DFT results

formula	symmetry	case	functional	computed band gap [eV]
tungsten molybdenum nitride WMoN	P2/m	(110) surface, 7.4 Å thin film	DFT-PBE	0.00